{"formula": "Ga2InN2As", "sg": "No. 156", "case": "at 5 GPa", "xc": "DFT (r2SCAN)", "length of lattice vector a [angstrom]": 3.516, "c-axis lattice parameter [angstrom]": 8.746, "volumetric mass density [g/cm^3]": 6.335, "mean distance to the closest neighbouring atom [angstrom]": 2.021, "d_min(As–first shell) [angstrom]": 2.309, "longest center-to-vertex distance in the As coordination polyhedron [angstrom]": 2.579}
{"formula": "SnNi3", "sg": "No. 194", "case": "+1.2% uniaxial strain along [1-100]", "xc": "DFT (r2SCAN)", "mean density of states in a window of roughly ±0.2 eV centred on EF [states/eV per atom]": 0.575, "E(ε) − E(0) [meV/atom]": 1.241, "tension-positive uniaxial stress [GPa]": 2.603}
{"formula": "CuZnSr2As2", "sg": "No. 187", "xc": "hybrid DFT (HSE06)", "mean density of states in a window of roughly ±0.2 eV centred on EF [states/eV per atom]": 0.370, "G_VRH [GPa]": 34.89, "isotropic Young's modulus in the Voigt–Reuss–Hill (VRH) scheme [GPa]": 85.73, "second-order elastic constant C11 [GPa]": 119.0, "second-order elastic constant C12 [GPa]": 36.26, "second-order elastic constant C13 [GPa]": 24.11}
{"formula": "GaAuHf", "sg": "No. 216", "xc": "DFT (r2SCAN)", "remark": "without LO-TO splitting", "highest phonon wavenumber at q = 0 (without LO–TO splitting) [cm-1]": 176}
{"formula": "Si5C3", "sg": "No. 121", "xc": "hybrid DFT (HSE06)", "calculated energy band gap [eV]": 0.92}
{"formula": "Nb2TaAsP2", "sg": "No. 44", "xc": "PET-OMAD-S (machine-learned potential)", "ΔHf [eV/atom]": -0.95}
{"formula": "SrZrAu2Zn2", "sg": "P-3m1", "xc": "DFT (PBEsol)", "atomic volume [A^3/atom]": 21.0}
{"formula": "In3Zn3Pt2PdZr3", "sg": "No. 44", "case": "at 10 GPa", "xc": "DFT-LDA", "mean density of states in a window of roughly ±0.4 eV centred on EF [states/eV per atom]": 0.362}
{"formula": "La2WN4", "sg": "Fddd", "xc": "r2SCAN+D3(BJ)", "ΔHf [eV/atom]": -1.44}
{"formula": "ordered PdAl0.25Ga0.75", "sg": "No. 229", "xc": "DFT (PBEsol)", "atomic volume [A^3/atom]": 14.3}
{"formula": "PtZr2H2", "sg": "No. 139", "xc": "SevenNet-0 (machine-learned potential)", "ΔHf [eV/atom]": -0.73}
{"formula": "ordered Mg0.75Cd0.25Te", "sg": "No. 215", "xc": "AM05", "atomic volume [A^3/atom]": 34.0}
{"formula": "digallium pentatelluride", "sg": "No. 87", "case": "+1.5% uniaxial strain along [100]", "xc": "DFT (r2SCAN)", "E(ε) − E(0) [meV/atom]": 0.822, "tension-positive uniaxial stress [GPa]": 0.537}
{"formula": "GaMo4Ge", "sg": "No. 123", "xc": "hybrid DFT (HSE06)", "mean density of states in a window of roughly ±0.2 eV centred on EF [states/eV per atom]": 0.575}
{"formula": "Cr3Fe3Ir2N2", "sg": "Fmmm", "xc": "PET-OMat-S (machine-learned potential)", "bulk modulus [GPa]": 146}
{"formula": "ZnAgPd2", "sg": "No. 123", "xc": "hybrid DFT (HSE06)", "lowest Γ-point phonon frequency excluding acoustic modes (imaginary reported as negative) [cm-1]": 109.0}